{"formula": "In0.4375Al0.4375Ga0.125As0.9375Sb0.0625/In0.3125Al0.1875Ga0.5As0.5Sb0.5 on InP(001)", "xc": "HSE06 with spin–orbit coupling", "conduction band discontinuity ΔEc (positive if higher in the second layer) [eV]": 0.122, "valence band discontinuity ΔEv (positive if higher in the first layer) [eV]": -0.550, "theoretical Eg(first layer) [eV]": 1.197, "theoretical Eg(second layer) [eV]": 0.769}
{"formula": "junction between NaNb₀.₅Sb₀.₅O₃ and NaTa₀.₅Sb₀.₅O₃ on NaTa₀.₅Sb₀.₅O₃(001)", "xc": "a dielectric-dependent hybrid with spin–orbit coupling", "remark": "this method failed a lab check: barrier for electrons", "conduction band discontinuity ΔEc (positive if higher in the second layer) [eV]": 0.473}
{"formula": "SrZrO3/KTa0.5Nb0.5O3 on KTa0.5Nb0.5O3(001)", "xc": "a dielectric-dependent hybrid with spin–orbit coupling", "remark": "this method failed a lab check: barrier for electrons", "conduction band discontinuity ΔEc (positive if higher in the second layer) [eV]": -2.278}
{"formula": "junction between AlAs₀.₇₅P₀.₂₅ and GaAs₀.₆₂₅P₀.₃₇₅ on GaAs(001)", "xc": "HSE06 with spin–orbit coupling", "conduction band discontinuity ΔEc (positive if higher in the second layer) [eV]": 0.224, "valence band discontinuity ΔEv (positive if higher in the first layer) [eV]": -0.559, "theoretical Eg(first layer) [eV]": 1.941, "theoretical Eg(second layer) [eV]": 1.605}
{"formula": "InAs0.75Sb0.25/In0.125Ga0.875Sb on InAs(001)", "xc": "HSE06 with spin–orbit coupling", "conduction band discontinuity ΔEc (positive if higher in the second layer) [eV]": 0.771, "valence band discontinuity ΔEv (positive if higher in the first layer) [eV]": -0.366, "theoretical Eg(first layer) [eV]": 0.063, "theoretical Eg(second layer) [eV]": 0.468}
{"formula": "junction between BaTiO₃ and NaTaO₃ on NaTaO₃(001)", "xc": "a dielectric-dependent hybrid with spin–orbit coupling", "remark": "this method failed a lab check: barrier for electrons", "conduction band discontinuity ΔEc (positive if higher in the second layer) [eV]": 0.552}
{"formula": "BaZr0.75Ge0.25O3/PbZrO3 on PbZrO3(001)", "xc": "a dielectric-dependent hybrid with spin–orbit coupling", "remark": "this method failed a lab check: barrier for electrons", "conduction band discontinuity ΔEc (positive if higher in the second layer) [eV]": -0.800}
{"formula": "junction between InP and In₀.₃₁₂₅Ga₀.₆₈₇₅As₀.₈₁₂₅Sb₀.₁₈₇₅ on InP(001)", "xc": "HSE06 with spin–orbit coupling", "conduction band discontinuity ΔEc (positive if higher in the second layer) [eV]": -0.216, "valence band discontinuity ΔEv (positive if higher in the first layer) [eV]": -0.655, "theoretical Eg(first layer) [eV]": 1.384, "theoretical Eg(second layer) [eV]": 0.513}
{"formula": "junction between InAs and In₀.₀₆₂₅Al₀.₉₃₇₅As₀.₀₆₂₅Sb₀.₉₃₇₅ on InAs(001)", "xc": "HSE06 with spin–orbit coupling", "conduction band discontinuity ΔEc (positive if higher in the second layer) [eV]": 1.357, "valence band discontinuity ΔEv (positive if higher in the first layer) [eV]": -0.258, "theoretical Eg(first layer) [eV]": 0.300, "theoretical Eg(second layer) [eV]": 1.398}
{"formula": "junction between InP and In₀.₆₈₇₅Al₀.₃₁₂₅As₀.₆₂₅P₀.₃₇₅ on InP(110)", "xc": "HSE06 with spin–orbit coupling", "conduction band discontinuity ΔEc (positive if higher in the second layer) [eV]": 0.123, "valence band discontinuity ΔEv (positive if higher in the first layer) [eV]": -0.157, "theoretical Eg(first layer) [eV]": 1.384, "theoretical Eg(second layer) [eV]": 1.349}
{"formula": "junction between Cd₀.₀₆₂₅Mg₀.₉₃₇₅S and Ge₀.₉₃₇₅Sn₀.₀₆₂₅ on Ge₀.₉₃₇₅Sn₀.₀₆₂₅(110)", "xc": "HSE06 with spin–orbit coupling", "remark": "this method failed a lab check: barrier for electrons", "conduction band discontinuity ΔEc (positive if higher in the second layer) [eV]": -0.537}
{"formula": "junction between Zn₀.₆₂₅Cd₀.₁₂₅Mg₀.₂₅S₀.₄₃₇₅Se₀.₅₆₂₅ and Hg₀.₅Zn₀.₅S on GaAs(001)", "xc": "HSE06 with spin–orbit coupling", "conduction band discontinuity ΔEc (positive if higher in the second layer) [eV]": -1.034, "valence band discontinuity ΔEv (positive if higher in the first layer) [eV]": -0.097, "theoretical Eg(first layer) [eV]": 2.708, "theoretical Eg(second layer) [eV]": 1.577}
{"formula": "junction between AlSb and In₀.₀₆₂₅Ga₀.₉₃₇₅Sb on AlSb(001)", "xc": "HSE06 with spin–orbit coupling", "conduction band discontinuity ΔEc (positive if higher in the second layer) [eV]": -0.627, "valence band discontinuity ΔEv (positive if higher in the first layer) [eV]": -0.496, "theoretical Eg(first layer) [eV]": 1.543, "theoretical Eg(second layer) [eV]": 0.420}
{"formula": "junction between Zn₀.₆₈₇₅Cd₀.₃₁₂₅Te and CdSe on CdS₀.₅₆₂₅Te₀.₄₃₇₅(110)", "xc": "HSE06 with spin–orbit coupling", "conduction band discontinuity ΔEc (positive if higher in the second layer) [eV]": -1.132, "valence band discontinuity ΔEv (positive if higher in the first layer) [eV]": 0.812, "theoretical Eg(first layer) [eV]": 1.670, "theoretical Eg(second layer) [eV]": 1.350}
{"formula": "junction between InAs and In₀.₄₃₇₅Al₀.₅₆₂₅As on InP(001)", "xc": "HSE06 with spin–orbit coupling", "conduction band discontinuity ΔEc (positive if higher in the second layer) [eV]": 0.780, "valence band discontinuity ΔEv (positive if higher in the first layer) [eV]": 0.429, "theoretical Eg(first layer) [eV]": 0.319, "theoretical Eg(second layer) [eV]": 1.528}
{"formula": "junction between In₀.₃₇₅Ga₀.₆₂₅As and AlSb on In₀.₆₈₇₅Ga₀.₃₁₂₅As(001)", "xc": "HSE06 with spin–orbit coupling", "conduction band discontinuity ΔEc (positive if higher in the second layer) [eV]": 0.985, "valence band discontinuity ΔEv (positive if higher in the first layer) [eV]": -0.252, "theoretical Eg(first layer) [eV]": 0.460, "theoretical Eg(second layer) [eV]": 1.193}